{"compound": "MoTa2TiSr2O12", "space_group": "P3, trigonal", "method": "hybrid DFT (HSE06)", "computed E_gap [eV]": 4.65}
{"compound": "La3GeSe2", "space_group": "Immm, orthorhombic", "method": "r2SCAN+rVV10", "total magnetic moment per atom [μB per atom]": 0.00}
{"compound": "Al3In4P7", "space_group": "I-4m2, tetragonal", "system": "bands: hse06, direction: fastest, kelvin: 300, field: 100, length: 50", "method": "ensemble Monte Carlo (on r2SCAN's valleys corrected by HSE06)", "remark": "with couplings borrowed from higher states", "electron drift mobility in the field direction from Monte Carlo simulation [cm²/(V s)]": 320}
{"compound": "Bi4Pb7Te13", "space_group": "P-1, triclinic", "system": "temperature: 600, bands: hse06, carriers: electrons, doping: 19", "method": "AMSET without the carriers' screening of phonons (r2SCAN's bands fitted to HSE06's, with spin-orbit coupling)", "relative contribution of polar optical phonons to electron scattering in the pure crystal at 600 K [%]": 90, "Fröhlich scattering rate for electrons in the pristine material at 600 K [per ps]": 83.3, "n-type Seebeck coefficient S (10¹⁹ cm⁻³, 600 K, AMSET) [uV/K]": -281}
{"compound": "NbTiBa2O6", "space_group": "Fm-3m, cubic", "method": "r2SCAN+rVV10", "density [g/cm³]": 6.45, "decomposition energy ΔEd (compound minus competing phases) [meV/atom]": -3, "E_coh [eV atom⁻¹]": 6.68, "N(EF) [per eV per atom]": 0.23}
{"compound": "Si3BAs5", "space_group": "C2/m, monoclinic", "method": "DFT (r2SCAN)", "modulus of rigidity [GPa]": 26, "Young's modulus E [GPa]": 63}
{"compound": "Al14Zn3Ta2Ge", "space_group": "R-3m, rhombohedral", "method": "DFT (r2SCAN)", "density [g/cm³]": 5.29, "decomposition energy ΔEd (compound minus competing phases) [meV/atom]": 134, "E_coh [eV atom⁻¹]": 3.74, "N(EF) [per eV per atom]": 0.42}
{"compound": "Mn5Cd4SbTe8 (100) surface", "space_group": "I-4m2, tetragonal", "method": "r2SCAN+rVV10", "WF [eV]": 5.42}
{"compound": "Al4GaAs5", "space_group": "R3m, rhombohedral", "method": "r2SCAN+rVV10", "total magnetic moment per atom [μB per atom]": 0.00}
{"compound": "NaLiAg6Ni2Pd2O12", "space_group": "R3", "system": "temperature: 300", "method": "Boltzmann equation in r2SCAN+U", "average lattice thermal conductivity at 300 K from the Boltzmann transport equation with r2SCAN+U [W m-1 K-1]": 11.87, "r2SCAN+U BTE phonon thermal conductivity κph in the direction of poorest heat conduction at 300 K [W m-1 K-1]": 10.64, "r2SCAN+U Boltzmann-transport phonon thermal conductivity anisotropy factor (highest/lowest direction) at T = 300 K": 1.35, "mean relative phonon linewidth at 300 K (BTE, r2SCAN+U) [%]": 0.95, "off-diagonal share of the phonon thermal conductivity at 300 K in an r2SCAN+U BTE calculation [%]": 2.90}
{"compound": "AgSi2P3", "space_group": "Cc", "system": "(13-3) surface", "method": "r2SCAN+rVV10", "γ_surf [J/m^2]": 0.90}
{"compound": "ReB2-type ruthenium diboride (10-10) surface", "space_group": "P6_3/mmc, hexagonal", "method": "DFT (r2SCAN)", "WF [eV]": 4.98}
{"compound": "YRh4B4", "space_group": "P42/nmc", "system": "compare: mixture", "method": "BEEF-vdW against the same mixture relaxed again", "ΔE vs. competing-phase mixture (BEEF-vdW) [meV/atom]": 7}
{"compound": "Fe7Ge", "space_group": "Im-3m", "method": "DFT (r2SCAN)", "maximum local moment m_max [μ_B]": 2.78, "μ_0M_s [T]": 2.21, "absolute DOS spin polarization at EF [%]": 14, "energy by which FM order is favored over the best competing order [meV per magnetic atom]": 232}
{"compound": "Li2CaO", "space_group": "P3m1", "method": "DFT (r2SCAN)", "computed E_gap [eV]": 0.00}
{"compound": "MgAlBO6C", "space_group": "R3, rhombohedral", "method": "r2SCAN+rVV10", "computed E_gap [eV]": 5.08}
{"compound": "KNb2O4F2", "space_group": "P3221", "method": "DFT (r2SCAN)", "V/N [Å³ per atom]": 14.3}
{"compound": "SrThV2O6", "space_group": "Pmc21", "system": "temperature: 300", "method": "Boltzmann equation in PET-OMat, on a structure that the potential relaxed and DFT didn't", "relative coherence contribution to the lattice thermal conductivity at 300 K (BTE, machine-learned potential) [%]": 14.55, "Γ_4ph/Γ_total of heat-carrying modes (300 K, BTE, ML potential) [%]": 3.8, "mean free path above which phonons carry half of the heat at 300 K (Boltzmann transport, machine-learned potential) [nm]": 35.3, "lattice thermal conductivity κa at 300 K (Boltzmann transport, ML potential) [W m-1 K-1]": 4.71, "MLIP-BTE κl ∥ b at 300 K [W m-1 K-1]": 4.01, "c-axis lattice thermal conductivity at 300 K from the Boltzmann transport equation with a machine-learned potential [W m-1 K-1]": 3.31}
{"compound": "SrRu2O6", "space_group": "P-31m", "system": "(0001) surface", "method": "DFT (r2SCAN)", "VBM depth below vacuum [eV]": 3.52}
{"compound": "delafossite AgInO2", "space_group": "R-3m", "method": "hybrid DFT (HSE06)", "ΔEf [eV atom⁻¹]": -1.07}
{"compound": "As2Te2Se", "space_group": "P2_1/c, monoclinic", "system": "temperature: 300", "method": "Boltzmann equation in PET-MAD, on a structure that the potential relaxed and DFT didn't", "average phonon thermal conductivity at 300 K from Boltzmann transport with an ML potential [W m-1 K-1]": 1.38, "lattice contribution to the thermal conductivity at 300 K, maximum over all directions (Boltzmann transport, machine-learnt potential) [W m-1 K-1]": 2.31, "smallest eigenvalue of κ_lat (ML potential, phonon BTE, T = 300 K) [W m-1 K-1]": 0.46, "highest-to-lowest directional ratio of lattice thermal conductivity κl at 300 K obtained by solving the BTE with a machine learning potential (MLP)": 4.98, "mean lattice contribution to the thermal conductivity at 300 K with all elements monoisotopic (Boltzmann equation, machine-learnt potential) [W m-1 K-1]": 1.39, "average phonon linewidth as a percentage of frequency at 300 K from a BTE calculation with a machine learning potential (MLP) [%]": 1.73}
{"compound": "CdInGaSnP4", "space_group": "I-4", "system": "temperature: 300", "method": "Boltzmann equation in r2SCAN+rVV10", "r²SCAN+rVV10 κl,avg at T = 300 K [W m-1 K-1]": 25.1, "300 K lattice thermal conductivity (LTC) in the lowest-κ direction from r2SCAN Boltzmann transport calculations [W m-1 K-1]": 23.46, "ratio of maximum to minimum directional lattice thermal conductivity at 300 K from the Boltzmann transport equation with the r2SCAN functional": 1.11, "mean relative phonon linewidth at 300 K (BTE, r2SCAN) [%]": 0.35, "r2SCAN BTE coherent share of κ_lat at 300 K [%]": 0.18}
{"compound": "WLa3O7", "space_group": "P2_1/m, monoclinic", "method": "r2SCAN+U", "maximum local moment m_max [μ_B]": 0.41, "μ_0M_s [T]": 0.00, "energy by which FM order is favored over the best competing order [meV per magnetic atom]": -48}
{"compound": "ZnMg2P2", "space_group": "P3m1, trigonal", "method": "DFT (r2SCAN)", "remark": "without LO-TO splitting", "highest phonon wavenumber at q = 0 (without LO–TO splitting) [cm⁻¹]": 364}